## GaAlSb<sub>2</sub> in Cm, monoclinic, Cm ordered phase, 39% dissimilar pairs
PBE results
formation enthalpy: -0.16 eV per atom

## AgTe<sub>2</sub>Se in I4/mmm, tetragonal, uniaxial strain ∥ [001]: -4.5%, transverse dimensions constant
WC results
remark: doubtful
strain energy per atom: 20.68 meV/atom